DFT results

thallium yttrium bismuth selenide Tl2YBiSe4 [P2/m, monoclinic] by r2SCAN+rVV10 -> n(Bi 6p) per atom summed over filled states 2.3, n(Se 4p) per atom summed over filled states 4.6, DOS-weighted average of E − E_VBM over occupied Se 4p states -2.53 eV
YFe intermetallic [P63/mmc, hexagonal] by r2SCAN+rVV10 -> n(Y 4d) per atom summed over filled states 2.0, centre of gravity of the occupied Y 4d states with respect to the Fermi energy -1.53 eV, n(Fe 3d) per atom summed over filled states 6.9, centre of gravity of the occupied Fe 3d states with respect to the Fermi energy -1.92 eV
FeCoAlSi [Pmmm] by r²SCAN -> n(Fe 3d) per atom summed over filled states 7.2, centre of gravity of the occupied Fe 3d states with respect to the Fermi energy -2.15 eV, n(Co 3d) per atom summed over filled states 8.1, centre of gravity of the occupied Co 3d states with respect to the Fermi energy -2.53 eV, n(Al 3p) per atom summed over filled states 2.3, centre of gravity of the occupied Al 3p states with respect to the Fermi energy -5.25 eV
MoO2(TeO3) [P21/c] by r2SCAN+rVV10 -> n(O 2p) per atom summed over filled states 4.8, DOS-weighted average of E − E_VBM over occupied O 2p states -2.75 eV
aluminum titanium nitride AlTi3N2 [P63/mmc, hexagonal] by r²SCAN -> n(Al 3p) per atom summed over filled states 2.3, centre of gravity of the occupied Al 3p states with respect to the Fermi energy -2.94 eV, n(Ti 3d) per atom summed over filled states 2.7, centre of gravity of the occupied Ti 3d states with respect to the Fermi energy -2.92 eV, n(N 2p) per atom summed over filled states 4.1, centre of gravity of the occupied N 2p states with respect to the Fermi energy -5.56 eV
magnesium uranium iodide MgUI6 [C2/c, monoclinic] by r2SCAN+rVV10 -> n(U 6d) per atom summed over filled states 2.4, n(U 5f) per atom summed over filled states 2.9, DOS-weighted average of E − E_VBM over occupied U 5f states -0.61 eV, n(I 5p) per atom summed over filled states 5.3, DOS-weighted average of E − E_VBM over occupied I 5p states -1.98 eV
Sc6Ge2P3Se [C2/m, monoclinic] by r²SCAN -> n(P 3p) per atom summed over filled states 4.1, centre of gravity of the occupied P 3p states with respect to the Fermi energy -2.76 eV, n(Se 4p) per atom summed over filled states 4.7, centre of gravity of the occupied Se 4p states with respect to the Fermi energy -4.13 eV
Sr2Ag5Al3 intermetallic [Ibam, orthorhombic] by r²SCAN -> n(Ag 4d) per atom summed over filled states 9.8, centre of gravity of the occupied Ag 4d states with respect to the Fermi energy -5.28 eV, n(Al 3p) per atom summed over filled states 2.8, centre of gravity of the occupied Al 3p states with respect to the Fermi energy -2.42 eV
C10H10MnN4O10 [P21/c] by r2SCAN+rVV10 -> n(Mn 3d) per atom summed over filled states 5.2, DOS-weighted average of E − E_VBM over occupied Mn 3d states -1.75 eV, n(C 2p) per atom summed over filled states 2.0, DOS-weighted average of E − E_VBM over occupied C 2p states -6.70 eV, n(O 2p) per atom summed over filled states 4.7, DOS-weighted average of E − E_VBM over occupied O 2p states -5.21 eV
iron aluminum germanide Fe3AlGe [R-3m, rhombohedral] by r²SCAN -> n(Ge 4p) per atom summed over filled states 2.9, centre of gravity of the occupied Ge 4p states with respect to the Fermi energy -3.72 eV
Ti2MnPd9 intermetallic [P4/mmm, tetragonal] by r²SCAN -> n(Ti 3d) per atom summed over filled states 2.6, centre of gravity of the occupied Ti 3d states with respect to the Fermi energy -2.54 eV, n(Mn 3d) per atom summed over filled states 5.4, centre of gravity of the occupied Mn 3d states with respect to the Fermi energy -2.97 eV, n(Pd 4d) per atom summed over filled states 9.3, centre of gravity of the occupied Pd 4d states with respect to the Fermi energy -2.98 eV
Hf4PdGa intermetallic [I422, tetragonal] by r²SCAN -> n(Ga 4p) per atom summed over filled states 2.6, centre of gravity of the occupied Ga 4p states with respect to the Fermi energy -2.75 eV
Mn4Zn5 intermetallic [I4/mmm, tetragonal] by r²SCAN -> n(Mn 3d) per atom summed over filled states 5.7, centre of gravity of the occupied Mn 3d states with respect to the Fermi energy -3.32 eV, n(Zn 3d) per atom summed over filled states 10, centre of gravity of the occupied Zn 3d states with respect to the Fermi energy -7.71 eV
iridium iron silicide Ir2FeSi [P4/mmm, tetragonal] by r²SCAN -> n(Ir 5d) per atom summed over filled states 8.1, centre of gravity of the occupied Ir 5d states with respect to the Fermi energy -3.83 eV, n(Fe 3d) per atom summed over filled states 6.5, centre of gravity of the occupied Fe 3d states with respect to the Fermi energy -3.52 eV, n(Si 3p) per atom summed over filled states 2.7, centre of gravity of the occupied Si 3p states with respect to the Fermi energy -6.28 eV
gold indium germanide Au5InGe [P4/mmm, tetragonal] by r²SCAN -> n(Ge 4s) per atom summed over filled states 1.6, centre of gravity of the occupied Ge 4s states with respect to the Fermi energy -9.11 eV, n(Ge 4p) per atom summed over filled states 3.1, centre of gravity of the occupied Ge 4p states with respect to the Fermi energy -4.48 eV
ScCu2In intermetallic [P63/mmc, hexagonal] by r²SCAN -> n(In 5p) per atom summed over filled states 2.8, centre of gravity of the occupied In 5p states with respect to the Fermi energy -2.81 eV
barium aluminum germanide Ba4Al3Ge [Pmm2, orthorhombic] by r²SCAN -> n(Ba 5p) per atom summed over filled states 6.0, centre of gravity of the occupied Ba 5p states with respect to the Fermi energy -14.13 eV, n(Al 3p) per atom summed over filled states 2.8, centre of gravity of the occupied Al 3p states with respect to the Fermi energy -1.50 eV, n(Ge 4s) per atom summed over filled states 1.6, centre of gravity of the occupied Ge 4s states with respect to the Fermi energy -7.89 eV
lanthanum nickel germanide LaNiGe2 [Cmcm, orthorhombic] by r²SCAN -> n(La 5d) per atom summed over filled states 2.2, centre of gravity of the occupied La 5d states with respect to the Fermi energy -2.71 eV, n(La 4f) per atom summed over filled states 0.2, centre of gravity of the occupied La 4f states with respect to the Fermi energy -1.78 eV, n(Ni 3d) per atom summed over filled states 8.9, centre of gravity of the occupied Ni 3d states with respect to the Fermi energy -2.14 eV
Ca2PtSn3 intermetallic [Cm, monoclinic] by r²SCAN -> n(Pt 5d) per atom summed over filled states 9.2, centre of gravity of the occupied Pt 5d states with respect to the Fermi energy -3.49 eV, n(Sn 5s) per atom summed over filled states 1.6, centre of gravity of the occupied Sn 5s states with respect to the Fermi energy -7.70 eV, n(Sn 5p) per atom summed over filled states 3.1, centre of gravity of the occupied Sn 5p states with respect to the Fermi energy -3.10 eV
magnesium rhodium boride Mg2Rh2B [Cmmm, orthorhombic] by r²SCAN -> n(Rh 4d) per atom summed over filled states 8.5, centre of gravity of the occupied Rh 4d states with respect to the Fermi energy -3.00 eV, n(B 2p) per atom summed over filled states 2.6, centre of gravity of the occupied B 2p states with respect to the Fermi energy -4.56 eV
Rb2Na4Co2O5 [P42/mnm] by r2SCAN+U -> n(Rb 4p) per atom summed over filled states 5.9, DOS-weighted average of E − E_VBM over occupied Rb 4p states -11.27 eV, n(Co 3d) per atom summed over filled states 7.2, DOS-weighted average of E − E_VBM over occupied Co 3d states -2.98 eV, n(O 2p) per atom summed over filled states 5.3, DOS-weighted average of E − E_VBM over occupied O 2p states -2.25 eV
Sr2NiCu6Zn intermetallic [C2/m, monoclinic] by r²SCAN -> n(Ni 3d) per atom summed over filled states 9.0, centre of gravity of the occupied Ni 3d states with respect to the Fermi energy -1.34 eV, n(Cu 3d) per atom summed over filled states 9.8, centre of gravity of the occupied Cu 3d states with respect to the Fermi energy -3.14 eV, n(Zn 3d) per atom summed over filled states 10, centre of gravity of the occupied Zn 3d states with respect to the Fermi energy -7.53 eV
Ru2NbSn intermetallic [I4/mmm, tetragonal] by r²SCAN -> n(Sn 5p) per atom summed over filled states 2.7, centre of gravity of the occupied Sn 5p states with respect to the Fermi energy -4.79 eV
La3Zn3Ga2 intermetallic [Cmcm, orthorhombic] by r²SCAN -> n(Ga 4s) per atom summed over filled states 1.3, centre of gravity of the occupied Ga 4s states with respect to the Fermi energy -6.17 eV, n(Ga 4p) per atom summed over filled states 2.7, centre of gravity of the occupied Ga 4p states with respect to the Fermi energy -1.84 eV
Ba6AgGa2 [Immm] by r²SCAN -> n(Ga 4p) per atom summed over filled states 3.1, centre of gravity of the occupied Ga 4p states with respect to the Fermi energy -0.98 eV
Ca4Ag2O [I4/mmm] by r²SCAN -> n(Ag 4d) per atom summed over filled states 9.9, centre of gravity of the occupied Ag 4d states with respect to the Fermi energy -5.26 eV, n(O 2p) per atom summed over filled states 5.4, centre of gravity of the occupied O 2p states with respect to the Fermi energy -4.75 eV
LaRhPt intermetallic [P-6m2, hexagonal] by r²SCAN -> n(La 5d) per atom summed over filled states 1.9, centre of gravity of the occupied La 5d states with respect to the Fermi energy -2.41 eV, n(La 4f) per atom summed over filled states 0.2, centre of gravity of the occupied La 4f states with respect to the Fermi energy -1.63 eV, n(Rh 4d) per atom summed over filled states 8.4, centre of gravity of the occupied Rh 4d states with respect to the Fermi energy -1.86 eV
Sr2CaUN4 [P2/m] by r²SCAN -> n(U 6d) per atom summed over filled states 2.1, DOS-weighted average of E − E_VBM over occupied U 6d states -2.50 eV, n(U 5f) per atom summed over filled states 2.6, DOS-weighted average of E − E_VBM over occupied U 5f states -1.36 eV, n(N 2p) per atom summed over filled states 4.3, DOS-weighted average of E − E_VBM over occupied N 2p states -1.67 eV
magnesium indium vanadium chloride MgInVCl6 [C2, monoclinic] by r2SCAN+U+rVV10 -> n(In 5s) per atom summed over filled states 1.9, DOS-weighted average of E − E_VBM over occupied In 5s states -1.97 eV, n(In 5p) per atom summed over filled states 0.7, n(V 3d) per atom summed over filled states 3.4, DOS-weighted average of E − E_VBM over occupied V 3d states -2.49 eV, n(Cl 3p) per atom summed over filled states 5.5
platinum aluminum silicide Pt2AlSi [P21/m, monoclinic] by r²SCAN -> n(Pt 5d) per atom summed over filled states 9.0, centre of gravity of the occupied Pt 5d states with respect to the Fermi energy -4.51 eV, n(Al 3p) per atom summed over filled states 2.0, centre of gravity of the occupied Al 3p states with respect to the Fermi energy -4.15 eV, n(Si 3p) per atom summed over filled states 2.6, centre of gravity of the occupied Si 3p states with respect to the Fermi energy -4.89 eV
lanthanum gallium oxide La3GaO [P4/mmm, tetragonal] by r²SCAN -> n(Ga 4p) per atom summed over filled states 1.9, centre of gravity of the occupied Ga 4p states with respect to the Fermi energy -1.55 eV, n(O 2p) per atom summed over filled states 4.7, centre of gravity of the occupied O 2p states with respect to the Fermi energy -5.02 eV
La3PtAu2 intermetallic [Immm, orthorhombic] by r²SCAN -> n(La 5d) per atom summed over filled states 2.0, centre of gravity of the occupied La 5d states with respect to the Fermi energy -2.71 eV, n(La 4f) per atom summed over filled states 0.2, centre of gravity of the occupied La 4f states with respect to the Fermi energy -2.54 eV, n(Pt 5d) per atom summed over filled states 8.9, centre of gravity of the occupied Pt 5d states with respect to the Fermi energy -3.81 eV